Simulation summary

Zn₂SO (Pm, No. 6) was studied in PBEsol, where its formation energy per atom equals -1.08 eV per atom.

Y₃SiC (Pm3̄m, No. 221) was studied in PBEsol, where its formation energy per atom equals -0.54 eV per atom.

Hf₄ZrCu (P4/mmm, No. 123) was studied in HSE06 (remark: doubtful: it includes the strain energy of another functional's geometry), where its formation energy per atom equals 0.00 eV per atom.

Nb₃Sb (Pm3̄n, No. 223) was studied in HSE06 (remark: doubtful: it includes the strain energy of another functional's geometry), where its formation energy per atom equals -0.45 eV per atom.

Within r²SCAN, TiFeIrIn (F4̄3m, No. 216) is found to have a formation energy per atom of -0.32 eV per atom.

K₂TlCl₃ (Immm, No. 71) was studied in SevenNet-0 (machine-learned potential), where its formation energy per atom equals -1.73 eV per atom.

ordered HgSe₀.₁₂₅Te₀.₈₇₅ (P4̄2m, No. 111) was studied in N12, where its formation energy per atom equals -0.15 eV per atom.

Within r²SCAN, ScGeSe₃ (Cmc2₁, No. 36) (remark: doubtful: it includes the strain energy of another functional's geometry) is found to have a formation energy per atom of -1.03 eV per atom.